Computed values

formula & symmetry & method & result \\
\hline
triclinic K$_2$Mo$_4$O$_{13}$ & - & r2SCAN & elastic constant C$_{11}$ 39.9 GPa; elastic constant C$_{12}$ 21.7 GPa; elastic constant C$_{13}$ 15.0 GPa; elastic constant C$_{22}$ 67.0 GPa; elastic constant C$_{23}$ 24.7 GPa; elastic constant C$_{33}$ 57.5 GPa \\
Zr$_3$Mo & Imm2 & r2SCAN & elastic constant C$_{11}$ 195 GPa; elastic constant C$_{12}$ 84.1 GPa; elastic constant C$_{13}$ 71.4 GPa; elastic constant C$_{22}$ 154 GPa; elastic constant C$_{23}$ 90.4 GPa; elastic constant C$_{33}$ 172 GPa \\
YPt$_2$Cu$_2$ & I4/mmm & r2SCAN & elastic constant C$_{11}$ 164 GPa; elastic constant C$_{12}$ 114 GPa; elastic constant C$_{13}$ 130 GPa; elastic constant C$_{33}$ 216 GPa; elastic constant C$_{44}$ 34.9 GPa; elastic constant C$_{66}$ 48.0 GPa \\
Mg$_6$Sn$_2$Ge & Immm & r2SCAN & elastic constant C$_{11}$ 102 GPa; elastic constant C$_{12}$ 25.4 GPa; elastic constant C$_{13}$ 18.2 GPa; elastic constant C$_{22}$ 97.9 GPa; elastic constant C$_{23}$ 24.6 GPa; elastic constant C$_{33}$ 104 GPa \\
CaLa$_2$YSe$_4$ & P2/m & r2SCAN+rVV10 & elastic constant C$_{11}$ 121 GPa; elastic constant C$_{12}$ 36.1 GPa; elastic constant C$_{13}$ 58.3 GPa; elastic constant C$_{22}$ 121 GPa; elastic constant C$_{23}$ 58.7 GPa; elastic constant C$_{33}$ 103 GPa \\
KBS$_2$O$_8$ & P4/ncc & r2SCAN & elastic constant C$_{11}$ 45.1 GPa; elastic constant C$_{12}$ 12.1 GPa; elastic constant C$_{13}$ 10.8 GPa; elastic constant C$_{33}$ 96.8 GPa; elastic constant C$_{44}$ 16.8 GPa; elastic constant C$_{66}$ 18.5 GPa \\
La$_2$Al$_3$ & Cmce & r2SCAN & elastic constant C$_{44}$ 35.2 GPa; elastic constant C$_{55}$ 39.8 GPa; elastic constant C$_{66}$ 29.4 GPa \\
CsBO2 & R-3c & r2SCAN & elastic constant C$_{11}$ 50.1 GPa; elastic constant C$_{12}$ 31.2 GPa; elastic constant C$_{13}$ 21.8 GPa; elastic constant C$_{33}$ 23.7 GPa; elastic constant C$_{44}$ 8.5 GPa; elastic constant C$_{14}$ -1.0 GPa \\
burnt lime & P6$_3$/mmc & r2SCAN & elastic constant C$_{11}$ 125 GPa; elastic constant C$_{12}$ 96.5 GPa; elastic constant C$_{13}$ 50.0 GPa; elastic constant C$_{33}$ 207 GPa; elastic constant C$_{44}$ 63.6 GPa \\
C13H8BrClFNO & P-1, #2 & r2SCAN+rVV10 & elastic constant C$_{24}$ 1.8 GPa; elastic constant C$_{25}$ 0.8 GPa; elastic constant C$_{26}$ -3.3 GPa; elastic constant C$_{34}$ -3.7 GPa; elastic constant C$_{35}$ 5.6 GPa; elastic constant C$_{36}$ -1.1 GPa \\
Ti$_3$CuGa$_2$ & P4/mmm & r2SCAN & elastic constant C$_{11}$ 217 GPa; elastic constant C$_{12}$ 62.7 GPa; elastic constant C$_{13}$ 104 GPa; elastic constant C$_{33}$ 184 GPa; elastic constant C$_{44}$ 108 GPa; elastic constant C$_{66}$ 54.9 GPa \\
Zr$_4$RuCu & P4/mmm & r2SCAN & elastic constant C$_{11}$ 230 GPa; elastic constant C$_{12}$ 74.9 GPa; elastic constant C$_{13}$ 89.6 GPa; elastic constant C$_{33}$ 175 GPa; elastic constant C$_{44}$ 60.4 GPa; elastic constant C$_{66}$ 40.9 GPa \\
ZrRhIn$_2$ & Cmcm & r2SCAN & elastic constant C$_{44}$ 64.8 GPa; elastic constant C$_{55}$ 79.4 GPa; elastic constant C$_{66}$ 51.5 GPa \\
La$_4$GeBiS$_2$ & P2/m & r2SCAN+rVV10 & elastic constant C$_{44}$ 52.6 GPa; elastic constant C$_{55}$ 51.4 GPa; elastic constant C$_{66}$ 41.5 GPa; elastic constant C$_{15}$ -22.2 GPa; elastic constant C$_{25}$ 17.4 GPa; elastic constant C$_{35}$ 2.3 GPa \\
C$_{12}$H$_{10}$Cl$_2$Cu$_2$N$_2$ & P2$_1$/c & r2SCAN+rVV10 & elastic constant C$_{46}$ 0.8 GPa \\
NiAuO$_2$ & R$\bar{3}$m & r2SCAN+U & elastic constant C$_{11}$ 200 GPa; elastic constant C$_{12}$ 123 GPa; elastic constant C$_{13}$ 121 GPa; elastic constant C$_{33}$ 510 GPa; elastic constant C$_{44}$ 35.5 GPa; elastic constant C$_{14}$ 4.5 GPa \\
SrRh$_4$B$_4$ & P4$_2$/n & r2SCAN & elastic constant C$_{16}$ 12.9 GPa \\
ZnFeSiO4 & Cmcm & r2SCAN+U & elastic constant C$_{44}$ 68.7 GPa; elastic constant C$_{55}$ 33.6 GPa; elastic constant C$_{66}$ 51.7 GPa \\
Sc4Cu3Al & P4/mmm & r2SCAN & elastic constant C$_{11}$ 164 GPa; elastic constant C$_{12}$ 36.8 GPa; elastic constant C$_{13}$ 71.0 GPa; elastic constant C$_{33}$ 131 GPa; elastic constant C$_{44}$ 64.6 GPa; elastic constant C$_{66}$ 29.2 GPa \\
WMnB2 & Amm2 & r2SCAN & elastic constant C$_{44}$ 199 GPa; elastic constant C$_{55}$ 203 GPa; elastic constant C$_{66}$ 237 GPa \\
Sr$_3$NbV$_2$O$_9$ & P2 & r2SCAN+U & elastic constant C$_{11}$ 314 GPa; elastic constant C$_{12}$ 105 GPa; elastic constant C$_{13}$ 104 GPa; elastic constant C$_{22}$ 307 GPa; elastic constant C$_{23}$ 102 GPa; elastic constant C$_{33}$ 317 GPa \\
Cu$_6$ZnGa & P$\bar{6}$m2 & r2SCAN & elastic constant C$_{11}$ 224 GPa; elastic constant C$_{12}$ 135 GPa; elastic constant C$_{13}$ 91.6 GPa; elastic constant C$_{33}$ 267 GPa; elastic constant C$_{44}$ 44.1 GPa \\
Ta$_2$FeIr$_9$ & P4/mmm & r2SCAN & elastic constant C$_{11}$ 526 GPa; elastic constant C$_{12}$ 231 GPa; elastic constant C$_{13}$ 241 GPa; elastic constant C$_{33}$ 519 GPa; elastic constant C$_{44}$ 247 GPa; elastic constant C$_{66}$ 253 GPa \\
La2MnGaO6 & P21/c & r2SCAN+U & elastic constant C$_{44}$ 86.7 GPa; elastic constant C$_{55}$ 89.6 GPa; elastic constant C$_{66}$ 78.2 GPa; elastic constant C$_{15}$ -27.8 GPa; elastic constant C$_{25}$ -3.9 GPa; elastic constant C$_{35}$ -2.4 GPa \\
ScZr3Mn8 & Cm & r2SCAN & elastic constant C$_{11}$ 158 GPa; elastic constant C$_{12}$ 23.6 GPa; elastic constant C$_{13}$ 27.5 GPa; elastic constant C$_{22}$ 195 GPa; elastic constant C$_{23}$ 20.3 GPa; elastic constant C$_{33}$ 176 GPa \\
Rb$_2$TeSe$_2$ & Cmc2$_1$ & r2SCAN+rVV10 & elastic constant C$_{44}$ 10.6 GPa; elastic constant C$_{55}$ 14.4 GPa; elastic constant C$_{66}$ 8.7 GPa \\
Y4BiTe2Se & P2/m & r2SCAN+rVV10 & elastic constant C$_{44}$ 57.2 GPa; elastic constant C$_{55}$ 55.6 GPa; elastic constant C$_{66}$ 38.7 GPa; elastic constant C$_{15}$ -22.4 GPa; elastic constant C$_{25}$ 24.7 GPa; elastic constant C$_{35}$ 0.9 GPa \\
Pd$_5$SbAs & P4/mmm & r2SCAN & elastic constant C$_{11}$ 199 GPa; elastic constant C$_{12}$ 132 GPa; elastic constant C$_{13}$ 134 GPa; elastic constant C$_{33}$ 199 GPa; elastic constant C$_{44}$ 44.1 GPa; elastic constant C$_{66}$ 6.8 GPa \\
SrAu2(SO4)4 & C2/c & r2SCAN & elastic constant C$_{11}$ 74.1 GPa; elastic constant C$_{12}$ 22.1 GPa; elastic constant C$_{13}$ 7.8 GPa; elastic constant C$_{22}$ 57.2 GPa; elastic constant C$_{23}$ 23.5 GPa; elastic constant C$_{33}$ 31.0 GPa \\
Zn$_3$Te$_2$Se & Cc & r2SCAN+rVV10 & elastic constant C$_{44}$ 23.3 GPa; elastic constant C$_{55}$ 23.1 GPa; elastic constant C$_{66}$ 29.9 GPa; elastic constant C$_{15}$ 9.2 GPa; elastic constant C$_{25}$ -9.1 GPa; elastic constant C$_{35}$ 0.0 GPa \\
magnesium chloroaluminate & C2/c & r2SCAN+rVV10 & elastic constant C$_{44}$ 8.1 GPa; elastic constant C$_{55}$ 11.7 GPa; elastic constant C$_{66}$ 7.4 GPa; elastic constant C$_{15}$ -7.9 GPa; elastic constant C$_{25}$ -0.7 GPa; elastic constant C$_{35}$ -5.1 GPa \\
C$_2$H$_4$Ba$_2$F$_2$O$_6$S$_2$ & P2$_1$/c & r2SCAN+rVV10 & elastic constant C$_{44}$ 17.6 GPa; elastic constant C$_{55}$ 22.0 GPa; elastic constant C$_{66}$ 24.5 GPa; elastic constant C$_{15}$ 1.6 GPa; elastic constant C$_{25}$ -2.4 GPa; elastic constant C$_{35}$ 9.8 GPa \\